Calculated properties

PBE0-D3(BJ) predicts that the gas-phase reaction TaCl4(OCH2CF3) → TaCl4 + OCH2CF3 has a length of the Ta-O bond to the dissociating ligand before dissociation of 1.866 angstrom, a Wiberg-Mayer bond order to the leaving group (total) of 1.04, a relaxed force constant of the cleaved bond, before cleavage of 413 N/m, a QTAIM charge of the leaving ligand in the reactant of -0.53 e and a vertical electronic dissociation energy (unrelaxed fragments) of 467 kJ mol⁻¹.

PBE0-D3(BJ) predicts that the gas-phase reaction TaCl5(thf) → TaCl5 + THF (thf: tetrahydrofuran) has a length of the Ta-O bond to the dissociating ligand before dissociation of 2.218 angstrom, a Wiberg-Mayer bond order to the leaving group (total) of 0.35, a relaxed force constant of the cleaved bond, before cleavage of 105 N/m, a QTAIM charge of the leaving ligand in the reactant of 0.09 e and a vertical electronic dissociation energy (unrelaxed fragments) of 155 kJ mol⁻¹.

PBE0-D3(BJ) predicts that the gas-phase reaction TaO(OEt)3 → TaO(OEt)2 + OEt has a length of the Ta-O bond to the dissociating ligand before dissociation of 1.888 angstrom, a Wiberg-Mayer bond order to the leaving group (total) of 0.94, a relaxed force constant of the cleaved bond, before cleavage of 409 N/m, a QTAIM charge of the leaving ligand in the reactant of -0.60 e and a vertical electronic dissociation energy (unrelaxed fragments) of 496 kJ mol⁻¹.

PBE0-D3(BJ) predicts that the gas-phase reaction TaO(OH)3 → TaO(OH)2 + OH has a length of the Ta-O bond to the dissociating ligand before dissociation of 1.901 angstrom, a Wiberg-Mayer bond order to the leaving group (total) of 0.95, a relaxed force constant of the cleaved bond, before cleavage of 401 N/m, a QTAIM charge of the leaving ligand in the reactant of -0.61 e and a vertical electronic dissociation energy (unrelaxed fragments) of 544 kJ mol⁻¹.